## monoclinic Au2Cu3 (space group C2/m), (001) face, t_film = 5.6 Å
PW91 results
work function: 4.47 eV

## trigonal MgZnO2 (space group P3m1), (11-20) face, t_film = 4.9 Å
PBE results
theoretical band gap: 2.18 eV
measured: Mg0.5Zn0.5O (alloy): band gap 4.5 eV (film, metastable solid solution)

## orthorhombic Nb2CN (space group Imm2), (100) face, t_film = 6.0 Å
MACE-MPA-0 (machine-learned potential) results
surface energy: 2.11 J/m²

## orthorhombic MnCoPd2 (space group Pmmm), (110) face, t_film = 4.4 Å
r²SCAN results
density of states within about 0.2 eV of the Fermi level: 0.526 states/eV per atom
spin polarisation near the Fermi level: -36.42 %
largest spin moment on one atom: 4.217 μB